r²SCAN gives monoclinic Ti$_{8}$Co$_{6}$PdPt [P2/m] (remark: doubtful) an energy of mixing ΔE$_{mix}$ (reference states: Ti$_{4}$Co$_{3}$Pt and Ti$_{4}$Co$_{3}$Pd, both in space group R$\bar{3}$m) of 1.945 meV/atom.